Calculated properties

amorphous phase of Si3N4, reaction Si-N + H2S → Si-SH + H-N of one molecule with one Si-N bond, single reaction site picked for a low TS: breaking bond 1.78 Å, first shell of attacked Si 4 N, first shell of leaving N 3 Si, angles to the bond at leaving atom 108° and 112° by r²SCAN+rVV10 (remark: this method missed its lab check on reaction energies; a learned potential made the glass; other bonds change too; the molecule splits at another bond first; the attacked bond doesn't fully break) => ΔG_rxn (25 °C, each gas at 1 bar) 3.07 eV, ΔG_rxn (400 °C, each gas at 1 bar) 3.77 eV, ΔG_rxn (900 °C, each gas at 1 bar) 4.67 eV
amorphous ZrO2, one H2O molecule, at one cell's lowest site, centred 2.34 Å from the nearest atom of the undisturbed glass, closest contact H to O 1.57 Å by r²SCAN+rVV10 (remark: not checked against measurements; a learned potential made the glass; for the intact gas, which may also react with the glass) => dissolution energy (referenced to the free gas, negative if favorable) -0.98 eV, ΔZPE of dissolution 0.11 eV